First-principles data

At the PBEsol level, Ge solute substituting for Ta at the edge dislocation with Burgers vector 1/2⟨111⟩ in tantalum (Ta) (#229) (Burgers vector b = 1/2⟨111⟩, ξ = ⟨112⟩, glide on (110), linear defect density of 1 per 8.0 Å) shows a distance from Ge to its nearest atom (at the core) of 2.57 Å, a Löwdin charge of Ge (at the core) of -0.41 e, a distance of its best site from the core's centre of 0.8 Å and an excess Voronoi volume of its best site in the clean core of -2.7 %.

According to r2SCAN+rVV10, a C atom (in C4H10Ga; bonded to 2 H, C and Ga; one of 2 alike) of reacted GaEt3 (split into C4H10Ga (on Ru) and C2H5 (on Ru)) on 0.25 ML O(hcp)/Ru(0001)-(2×2) (θ = 0.99 nm⁻²) (remark: other products may be lower) has a bond length C-H of 1.09 Å, a bond length C-C of 1.52 Å, a bond length C-Ga of 2.01 Å and a height above the adsorbate-free surface's top heavy atom of 2.2 Å.

At the transition-state theory on rev-vdW-DF2//r2SCAN+rVV10 level, the reaction [C5H5N]* + Mo(CO)6 → [C5H5N]Mo(CO)5* + CO at a full inhibitor layer of pyridine (bound by pyridine → pyridine*; 0.9 per nm²) on a-Al2O3 slab with 7.2 surface OH per nm² (supercell area 1.11 nm², p_gas = 10 Pa) (remark: not checked against measurements; from a constrained structure, not a true saddle; one patch of a glass that a learned potential made; the slab has a lower form; with estimated vibrations) shows a log10 of the rate constant of the reaction from the adsorbed state in s⁻¹ (250 °C) of -10.1.

According to optB88-vdW//rev-vdW-DF2, the reaction Al(CH3)3* → Al(CH3)2* + CH3* on Al-terminated θ-CuAl2(001) precovered with 2.2 hfac per nm² (1.83 nm² cell, hfac: hexafluoroacetylacetonate) (remark: the same calculation in rev-vdW-DF2 missed its lab check on clean surfaces' barriers; the layer rearranges into a lower form than its reference; the surface itself rearranges; counts from the reactant's rearranged layer; the search may have missed a lower arrangement of the layer) has an activation barrier from the adsorbed reactant of 0.53 eV.

According to PW6B95-D3(BJ)//ωB97X-D3(BJ), the product complex of the gas-phase ligand exchange Ir(CH2CHCH2)(CO)3 + BH3 → IrH(CO)3 + BH2CH2CHCH2 (singlet) (remark: not checked against measurements) has an enthalpy at 298 K relative to the separated reactants of -89.8 kJ/mol.

At the CCSD(T)//ωB97X-D3(BJ) level, the gas-phase dissociation MoO2Me → MoO2 + CH3 (remark: not checked against measurements; some of this molecule's thresholds have a large triples correction) shows a bond dissociation energy at 0 K of 3.02 eV.

According to LDA on r2SCAN+rVV10 geometries, a free-standing Hf0.5Zr0.5O2 slab (parent phase: tetragonal P42/nmc, orientation: (100), cation layers: 8) (indices in the a, b, c = 3.6, 3.6, 5.2 Å setting, Hf/Zr alternating plane by plane, after adsorption of 2 H2O per side per 37 Å² cell) (remark: the same calculation in r2SCAN+rVV10 missed its lab check) has a surface energy (mean of both faces, relative to the crystal and free H2O at 0 K) of 0.02 J/m2.

According to HSE06 on r2SCAN+rVV10 geometries, (Sr, Sn)-codoped AlN in the rocksalt structure (4.17% and 4.17% of cation sites, respectively) (no applied stress, one SQS realization with cell contents Al44Sr2Sn2N48) (remark: this method missed its lab check) has a theoretical band gap (counting any defect levels) of 4.46 eV.

At the ωB97M-V/SMD//B3LYP-D4 level, the fourth transition state in the aqueous cleavage of the Si-N bond of Si(NH2)2(OH)-NHSiH3 (a cluster model of silicon nitride) by water (helped by NH4⁺) (3 further explicit waters, etchant at 1 mol/L, associative path; at this point: Si-N breaks) shows a Si-N Wiberg bond order (bond to the leaving group) of 0.19, an intrinsic atomic orbital charge on the central Si of 1.79 e and an intrinsic atomic orbital charge on the leaving N of -0.98 e.

According to LAK on r2SCAN geometries, a Ga atom (bonded to 4 O at 1.81 to 1.96 Å) in amorphous Ga-Zn oxide (Ga:Zn = 1:1) (defect-free, quenched sample 1) (remark: such values missed their lab check; a learned potential made the glass) has a quadrupole coupling C_Q of ⁷¹Ga of 24.7 MHz.

According to r2SCAN ΔSCF, an In atom (with a share of the trapped electrons; neighbours O at 2.06, 2.33, 2.33 and 2.45 Å; nearest metal Zn at 2.68 Å; 4.58 Å from the defect) at interstitial H (charge -1; as a hydroxyl; nearest metals Zn at 2.1 Å, Ga at 2.4 Å, In at 2.5 Å, Zn at 2.6 Å and Zn at 2.7 Å) in InGaZnO4 in the amorphous phase (remark: not checked against measurements; a learned potential made the glass; metals trap two of the electrons, and in HSE06 such forms are almost never as stable as charge +1; includes a lasting rearrangement of the glass; without the cell's charged background, about 0.2 eV higher per unit of positive charge) has a core-level In 3d binding-energy shift (relative to its element's mean in the defect-free film) of -0.45 eV.

According to B2GP-PLYP-D3(BJ)//ωB97X-D3(BJ), gaseous BH2(NCO) (name: (isocyanato)borane) (remark: not checked against measurements) has a vertical ionization energy of 11.14 eV, an adiabatic ionization energy of 10.71 eV, an adiabatic electron affinity of 0.20 eV and an anion vertical detachment energy of 0.28 eV.

According to HSE06 ΔSCF on r2SCAN+rVV10 geometries, a C atom (bonded to 3 H and C) of intact adsorbed MeCHO on (-111)-oriented monoclinic HfO2 after surface hydroxylation (2.3 × 10¹⁴ terminal and 2.3 × 10¹⁴ bridging OH groups/cm²) (θ = 0.76 nm⁻²) (remark: its lab check passed, but had no case like this; a bond of the surface opens) has a core-level C 1s binding energy (from the vacuum level of the adsorbate-free surface, calibrated to one measured line) of 289.61 eV.

According to r2SCAN+rVV10//rev-vdW-DF2, the reaction Mo(PhEt)2* → Mo(cyclo[C(CHCH3)CHCHCHCHCH])(PhEt)* + H* on Mo(110) precovered with 4.6 O per nm² (1.75 nm² cell, PhEt: ethylbenzene) (remark: the same calculation in rev-vdW-DF2 missed its lab check on clean surfaces' barriers) has an activation barrier from the adsorbed reactant of 0.24 eV and an energy of the transition state less that on the clean surface, both relative to the gas of 0.21 eV.

At the PBE0-D3(BJ)//ωB97X-D3(BJ) level, the gas-phase dissociation AlMe2(StBu) → AlMe2 + StBu (remark: not checked against measurements) shows a bond dissociation energy at 0 K of 3.85 eV.

At the TASK level, a regular Si-Si bond with added H near the interface of nitrided SiO2 on Si(001) (depth in Si = 1.2 Å, relative to interface 1) (remark: one site in one model; a metastable level in HSE06; the defect moves or rebonds away from this site; the same calculation in HSE06 missed its lab check) shows a transition level above valence band of Si (+1/0) of 0.66 eV and a transition level above valence band of Si (0/-1) of 0.57 eV.

According to ωB97X-D3(BJ), gaseous SF2⁺ (doublet, cation of: sulfur difluoride) has a S-F distance (center to ligand) of 1.508 Å and a F-S-F angle of 102 degrees.

At the LDA level, perovskite-structured SrTiO3 (I4/mcm phase, (001) film, biaxial strain of -0.5%) (remark: not checked against measurements) shows a strain energy relative to the stress-free cell of 0.7 meV per formula unit and a mean in-plane stress (positive if tensile) of -0.9 GPa.

According to rev-vdW-DF2, a single Zn adatom on bare α-quartz SiO2(0001), closed by siloxane bridges (remark: the same calculation in r2SCAN+rVV10 missed its lab check on metal adatoms) has an adsorption energy from the free atom (negative if bound) of -0.100 eV.

At the transition-state theory on HSE06-D3(BJ)//r2SCAN+rVV10 level, the reaction SiH3Cl(g) → SiH3* + Cl* (dissociative adsorption; SiH3 goes to the Ge atom and Cl to the Si atom) at neighbouring atoms of two dimers in one row (bare Si and bare Ge) on otherwise H-passivated Si(001)-2×1 surface (in-plane supercell area 2.36 nm²) (remark: r2SCAN+rVV10 missed its lab check on barriers) shows a log10 of the rate constant of crossing the barrier in s⁻¹ (from the adsorbed state, 800 °C) of 11.3 and a log10 of the rate constant of crossing the barrier in s⁻¹ (from the adsorbed state, 1000 °C) of 11.5.

At the ωB97X-D3(BJ) level, gaseous AlCl2(PH3) (name: dichloro(phosphine)aluminium) shows a Hirshfeld charge on the Al atom of 0.22 e, a Hirshfeld charge on each Cl atom of -0.26 e, a Hirshfeld charge on the phosphine ligand of 0.29 e, a Hirshfeld spin population on the Al atom of 0.75, a Hirshfeld spin population on each Cl atom of 0.08 and a Hirshfeld spin population on the phosphine ligand of 0.10.

At the ωB97M-V//ωB97X-D3(BJ) level, the gas-phase oxidative-addition pathway from RhCl(PF3) + SiH4 to RhH(SiH3)Cl(PF3) shows a Eckart tunneling factor at the highest transition state (100 °C, triplet path) of 1.1, a Eckart tunneling factor at the highest transition state (200 °C, triplet path) of 1.1, a Eckart tunneling factor at the highest transition state (300 °C, triplet path) of 1 and a Eckart tunneling factor at the highest transition state (400 °C, triplet path) of 1.

According to r2SCAN+rVV10, pseudomorphic Pd on V(100) (2 monolayers) (remark: the slab's magnetism may be an artefact) has a work function of 4.99 eV, a shortest distance from the first layer to substrate V of 2.54 Å, a Bader charge per atom of the first layer of -0.60 e, a magnitude of the top layer's Hirshfeld spin moment per atom of 0.00 μB and a top layer's d-band centre relative to the Fermi level of -1.48 eV.

According to r2SCAN, H_O in the Mo(110)/a-Al2O3/Mo(110) stack (in the a-Al2O3 dielectric, 8.8 Å from the terminating plane of the electrode at interface 1, first shell of 3 Al, density per area 8.9×10¹³ cm⁻²) (remark: one site in one model; the defect moves or rebonds away from this site) has a charge state at the electrode's Fermi level of 1 e, a number of Bader electrons that the electrode gains from the defect of 0.33, a Bader charge of the H atom of -0.80 e and a length of the H atom's shortest bond, to Al of 1.6 Å.